DFT results

1. NiAgCu3 (R3m), (11-20) surface, 3.9 Å film: r²SCAN+rVV10 (remark: doubtful) mean density of states in a window of roughly ±0.2 eV centred on E_F 0.528 states/eV per atom, electron spin polarization in an energy window around E_F -28.65 %
2. (100)-oriented marcasite-type N₂Ru surface, 10.2 Å thick film: HSEsol+SOC mean density of states in a window of roughly ±0.2 eV centred on E_F 0.292 states/eV per atom